First-principles data

Formula & Symmetry & Functional & Result \\
\hline
GaAuBi2 & R3m & AM05 & N(E) within ~0.2 eV of EF 0.544 states/eV per atom; avg. Fermi velocity vF 5.836 10⁵ m/s \\
cubic HfCu4Zn & F-43m & LDA & N(E) within ~0.2 eV of EF 0.200 states/eV per atom \\